Simulation summary

Q: What does r2SCAN+rVV10 give for Ba2ScTaSe6 [#225]?
A: The shear modulus is 32.7 GPa, the Young's modulus is 84.1 GPa, the Poisson ratio is 0.29, the density is 5.93 g/cm³, the hydrostatic bulk modulus is 66.1 GPa and the universal anisotropy index is 0.13.

Task: estimate the r2SCAN result for orthorhombic YCu$_{4}$Si$_{2}$ [Cmmm, no. 65].
Answer: shear modulus 67.6 GPa, Young's modulus 173 GPa, Poisson ratio 0.28, density 6.55 g/cm³, hydrostatic bulk modulus 131 GPa and universal anisotropy index 0.74

Q: What does r2SCAN give for Ni4PdPt [C2/m]?
A: The shear modulus is 81.9 GPa, the Young's modulus is 217 GPa, the Poisson ratio is 0.33, the density is 12.1 g/cm³, the hydrostatic bulk modulus is 208 GPa and the universal anisotropy index is 0.83.

Task: estimate the r2SCAN+rVV10 result for monoclinic Ti$_{2}$TeSe$_{6}$ [C2/m, no. 12].
Answer: shear modulus 18.1 GPa, Young's modulus 45.9 GPa, Poisson ratio 0.27, density 5.21 g/cm³, hydrostatic bulk modulus 27.6 GPa and universal anisotropy index 6.5

Q: What does r2SCAN give for rhombohedral CaSnF$_{6}$ [R-3, no. 148]?
A: The shear modulus is 13.2 GPa, the Young's modulus is 24.1 GPa, the Poisson ratio is -0.09, the density is 3.31 g/cm³, the hydrostatic bulk modulus is 3.9 GPa and the universal anisotropy index is 8.9.

Q: What does r2SCAN+U give for Zn2VWO6 [P21/c]?
A: The shear modulus is 88.4 GPa, the Young's modulus is 232 GPa, the Poisson ratio is 0.31, the density is 7.43 g/cm³, the hydrostatic bulk modulus is 204 GPa and the universal anisotropy index is 0.21.

Task: estimate the r2SCAN+U result for triclinic MnFe$_{2}$Ti$_{3}$(PO$_{4}$)$_{6}$ [P1, no. 1].
Answer: shear modulus 46.8 GPa, Young's modulus 125 GPa, Poisson ratio 0.34, density 3.30 g/cm³, hydrostatic bulk modulus 126 GPa and universal anisotropy index 0.48

Task: estimate the r2SCAN result for orthorhombic CaMgGeO$_{4}$ [Pnma, no. 62].
Answer: shear modulus 54.5 GPa, Young's modulus 139 GPa, Poisson ratio 0.28, density 3.73 g/cm³, hydrostatic bulk modulus 104 GPa and universal anisotropy index 0.19